DFT results

Calculations on Ta3NbMo2 (space group No. 139) (ordering with I4/mmm symmetry, 56% of pairs unlike) with WC (remark: doubtful: it includes the strain energy of another functional's geometry) yield a relative energy vs. P4/mmm ordering of 8.225 meV/atom.

With vdW-DF3-opt1, we obtain for HfMn2AsP (space group I4mm) (remark: doubtful: it includes the strain energy of another functional's geometry) a relative energy vs. P4/mmm ordering of -7.231 meV/atom.

Calculations on Sc2AsSb (space group No. 227) with AM05 (remark: doubtful: it includes the strain energy of another functional's geometry) yield a relative energy vs. P4/mmm ordering of -50.92 meV/atom.

With HSE06, we obtain for Pb4SSeTe2 (space group No. 139) a relative energy vs. P4/mmm ordering of -15.37 meV/atom.

Calculations on MgZrGa6 (space group No. 8) with PBEsol (remark: doubtful) yield a relative energy vs. P4/mmm ordering of -2.073 meV/atom.

With HISS, we obtain for InGaSe2 (space group R-3m) (remark: doubtful: it includes the strain energy of another functional's geometry) a relative energy vs. P4/mmm ordering of -51.14 meV/atom.

With vdW-DF2, we obtain for ZrNbZn6 (space group No. 65) (Cmmm ordered phase) (remark: doubtful: it includes the strain energy of another functional's geometry) a relative energy vs. P4/mmm ordering of -0.335 meV/atom.

Calculations on Co3Ga2Al (space group No. 139) (ordering with I4/mmm symmetry, 67% of pairs unlike) with MS-B86bl (remark: doubtful: it includes the strain energy of another functional's geometry) yield a relative energy vs. P4/mmm ordering of -1.679 meV/atom.

Calculations on HfZr2Zn3 (space group No. 139) (ordering with I4/mmm symmetry, 56% of pairs unlike) with optPBE-vdW (remark: doubtful: it includes the strain energy of another functional's geometry) yield a relative energy vs. P4/mmm ordering of 0.128 meV/atom.

Calculations on Sc4Ru3Pd (space group I41/amd) with r2SCAN (remark: doubtful) yield a relative energy vs. P4/mmm ordering of 0.112 meV/atom.

Calculations on Ta4CrFe3 (space group No. 139) (ordering with I4/mmm symmetry, 42% of pairs unlike) with MS1 (remark: doubtful: it includes the strain energy of another functional's geometry) yield a relative energy vs. P4/mmm ordering of -7.626 meV/atom.

Calculations on SrLa3Mg4 (space group No. 65) with HSE06 (remark: doubtful: it includes the strain energy of another functional's geometry) yield a relative energy vs. P4/mmm ordering of -5.328 meV/atom.

Calculations on Y3ZnGa2 (space group No. 139) (ordering with I4/mmm symmetry, 56% of pairs unlike) with PET-MAD-S 1.6 (machine-learned potential) yield a relative energy vs. P4/mmm ordering of -13.83 meV/atom.

Calculations on InGaAs2 (space group No. 166) with PET-OMat-S (machine-learned potential) yield a relative energy vs. P4/mmm ordering of -31.60 meV/atom.

Calculations on Sr4TeSe3 (space group Imma) with HSE06 yield a relative energy vs. P4/mmm ordering of -1.359 meV/atom.

With mBEEF, we obtain for CaSnS2 (space group No. 166) (remark: doubtful: it includes the strain energy of another functional's geometry) a relative energy vs. P4/mmm ordering of 48.07 meV/atom.

Calculations on Pb3CdS4 (space group No. 139) with vdW-DF-C09 (remark: doubtful: it includes the strain energy of another functional's geometry) yield a relative energy vs. P4/mmm ordering of 1.884 meV/atom.

With MACE-MPA-0 (machine-learned potential), we obtain for Pb2SeTe (space group R-3m) a relative energy vs. P4/mmm ordering of -30.01 meV/atom.

With PET-OMat-S (machine-learned potential), we obtain for Pb3CdSe4 (space group I4/mmm) (I4mm order) a relative energy vs. P4/mmm ordering of 2.915 meV/atom.

Calculations on Co2NiIn3 (space group No. 139) (ordering with I4/mmm symmetry, 67% of pairs unlike) with r2SCAN (remark: doubtful: it includes the strain energy of another functional's geometry) yield a relative energy vs. P4/mmm ordering of -9.104 meV/atom.

Calculations on TaPt6Pb (space group No. 65) (Cmmm ordered phase) with HSE06 (remark: doubtful: it includes the strain energy of another functional's geometry) yield a relative energy vs. P4/mmm ordering of 61.60 meV/atom.

Calculations on Sc3IrZn2 (space group I4/mmm) (I4/mmm order with 67% unlike pairs) with MS1 (remark: doubtful: it includes the strain energy of another functional's geometry) yield a relative energy vs. P4/mmm ordering of -16.60 meV/atom.

With rSCAN, we obtain for Ti3Ru2Cu (space group No. 139) (ordering with I4/mmm symmetry, 67% of pairs unlike) (remark: doubtful: it includes the strain energy of another functional's geometry) a relative energy vs. P4/mmm ordering of 15.04 meV/atom.

With mBEEF, we obtain for HfPt6Ag (space group No. 38) (remark: doubtful: it includes the strain energy of another functional's geometry) a relative energy vs. P4/mmm ordering of 10.35 meV/atom.